formula, space group, system, theory, remark, result
MoMn₂B₄, Immm, "neutral boron vacancy (VB) (3-fold site), 35-atom simulation cell, with respect to the elemental phases", r2SCAN+rVV10, doubtful: it includes the strain energy of another functional's geometry, E_f 0.3 eV
UV₂O₆, P3̄1m, "neutral krypton interstitial (Krᵢ), supercell size: 27 atoms", rVV10+U, -, net spin magnetization integrated over the cell 10 μ_B; maximum spin magnetic moment on a single atom 1.245 μ_B